LiBiCl4 (C2/m), sheet, 1 layer by RPBE+D3 -> CBM depth below vacuum 4.3 eV
HfTiSi2 (No. 31) by PBE -> DOS within ~0.2 eV of EF 0.265 states/eV per atom
Ga2AlAs3 (Pm) by PET-OMat-S (machine-learned potential) -> GH 39.27 GPa, isotropic Young's modulus in the Voigt–Reuss–Hill (VRH) scheme 97.20 GPa, maximum phonon frequency at Γ (simulation cell) 353.5 cm⁻¹, Poisson's ratio (Voigt–Reuss–Hill average) 0.238, Vickers hardness (empirical model) 5.929 GPa, polycrystalline P-wave velocity 5.000 km s⁻¹
Ba2Sr2MoRuO8 (Amm2) by r²SCAN -> formation energy -2.6 eV atom⁻¹
Ta2Te2SeS (P3m1) by r²SCAN -> DOS within ~0.4 eV of EF 0.532 states/eV per atom
(11-20)-oriented SrAlGeH surface (No. 156), slab thickness = 4.2 Å by PBEsol -> ionization potential (IP) 3.7 eV
ScIn2Al3N6 (P3m1) by MACE-MPA-0 (machine-learned potential) -> cell volume per atom 13 Å³ per atom
Cd2ZnSe3 (No. 156), lithium incorporated on the zinc sublattice (site 2 of 2), 1 out of 6 by PBEsol -> a-axis lattice constant 4.177 Å, unit-cell edge length c 20.72 Å, average distance from the dopant site to its 4 nearest neighbors 2.574 Å, per-atom volume change ΔV/V0 0.071 %
CuSn3O4 (No. 107), 2D sheet, 2L by LDA (remark: doubtful) -> cleavage energy Ecl 0.5 J m⁻²
Ba2WReO6 (No. 225), neutral vacant oxygen site, 30-atom host supercell, chemical potentials taken from the elemental phases by PBEsol (remark: doubtful) -> ΔEf 5.4 eV
Ti2NbN3 (No. 71), neutral vacant niobium site, 30-atom host supercell, chemical potentials taken from the elemental phases by PBE -> ΔEf 1.4 eV
YLuN2 (No. 123) by PET-MAD-S 1.6 (machine-learned potential) -> GH 135.6 GPa, isotropic Young's modulus in the Voigt–Reuss–Hill (VRH) scheme 314.7 GPa, enthalpy of mixing ΔH_mix from the Fm-3m end members YN and LuN 21.24 meV atom⁻¹, Poisson's ratio (Voigt–Reuss–Hill average) 0.161, polycrystalline P-wave velocity 6.221 km s⁻¹, shear sound speed (polycrystalline) 3.955 km s⁻¹
(11-20)-oriented MgCd2O3 surface (No. 156), slab thickness = 3.5 Å by PBE -> theoretical band gap 1.8 eV
(11-20)-oriented GaAlAsSb surface (No. 156), slab thickness = 6.3 Å by HSEsol -> theoretical minimum vertical band gap 1.465 eV
PbSnI6 (No. 146), 2D sheet, 1L by r2SCAN+D3(BJ) -> CBM depth below vacuum 5.3 eV
(100)-oriented Zr2SnSiO8 surface (No. 119), slab thickness = 3.4 Å by HSE06@PBE -> theoretical minimum vertical band gap 4.309 eV
HfCoSi (No. 216), zirconium incorporated on the hafnium sublattice, 1 out of 8 by PET-OMat-S (machine-learned potential) -> energy of substitution 0.0 eV
YSc2AlN4 (P2/m), Hf substituting for Y, 1 in 4 by PBE -> theoretical largest gap near EF 0.296 eV, theoretical highest occupied to lowest unoccupied eigenvalue gap 0.000 eV
Hf3Zr3C2N2 (No. 1), neutral nitrogen self-interstitial, 30-atom host supercell, chemical potentials taken from the elemental phases by vdW-DF2 (remark: doubtful: it includes the strain energy of another functional's geometry) -> ΔEf -3.5 eV
BiSbSeTe2 (No. 160), 2D sheet, 2L by SevenNet-l3i5+D3(BJ) (machine-learned potential) -> cleavage energy Ecl 0.4 J m⁻²
SnGe4SeTe4 (No. 8), neutral vacant tellurium site (site 4 of 4), supercell size: 30 atoms by optB88-vdW -> theoretical highest occupied to lowest unoccupied eigenvalue gap 0.000 eV
(11-20)-oriented CoNi2Si6 surface (No. 164), slab thickness = 7.6 Å by PBEsol -> theoretical band gap 0.0 eV
merenskyite (PdTe2), (10-10) slab, slab thickness = 14.0 Å by LDA (remark: doubtful: it includes the strain energy of another functional's geometry) -> surface formation energy 0.8 J m⁻²
Li2SiO3 (No. 36), neutral vacant lithium site, supercell size: 48 atoms by r²SCAN -> mean outward displacement of first-shell atoms from the defect site 0.144 Å, largest host-atom relaxation distance 0.197 Å
TaMoS2Se2 (No. 187), neutral selenium antisite on the sulfur site, supercell size: 24 atoms by LDA (remark: doubtful) -> DOS within ~0.4 eV of EF 0.368 states/eV per atom
SnGeSi4O12 (No. 5) by rigid-ion Morse (force field) -> cell volume per atom 14 Å³ per atom
(10-10)-oriented KTlCl2 surface (No. 164), slab thickness = 7.5 Å by PBE+D4 -> CBM depth below vacuum 2.3 eV
TiSi, film with its surfaces parallel to the (001) planes, thickness ~10 Å, V replacing the outermost Si atoms by PBEsol -> work function Φ 3.7 eV
(100)-oriented CeFeCoP2 surface (No. 119), slab thickness = 3.7 Å by PBEsol (remark: doubtful) -> DOS within ~0.2 eV of EF 1.219 states/eV per atom
(11-20)-oriented Ge3C surface (No. 160), slab thickness = 5.4 Å by PBEsol -> surface formation energy 0.8 J m⁻²
Hf2ZrTiS8, 2D sheet by PBEsol -> ionization potential (IP) 6.2 eV
(100)-oriented TaV surface (No. 65), slab thickness = 6.4 Å by PBE -> work function Φ 3.8 eV